When Cl on O's site in wurtzite BeO in P63mc is calculated with DFT (r2SCAN) (remark: may be far off, from a poor partition), the net atomic charge of Cl from Bader analysis, defect charge state +1 is -0.91 e, the net atomic charge of Cl from Bader analysis, defect charge state 0 is -0.92 e and the net atomic charge of Cl from Bader analysis, defect charge state -1 is -0.93 e.